DFT results

According to r²SCAN+rVV10, TiCl4 adsorbed on a full inhibitor layer of acetylacetone (enol) (bound by Hacac → C5H7O2* + ½ H2; 2.5 per nm²), less one molecule per cell, on bare Ru(0001) (1.57 nm² cell) (remark: not checked against measurements) has a molecular adsorption energy (negative if bound) of -1.43 eV. At the optB88-vdW//r²SCAN+rVV10 level, bis(acetylacetonato)dioxomolybdenum adsorbed on a full inhibitor layer of aniline (bound by aniline → C6H6N* + ½ H2; 2.0 per nm²) on bare W(110) surface (in-plane cell area 1.48 nm²) (remark: not checked against measurements) shows a molecular adsorption energy (negative if bound) of -4.18 eV.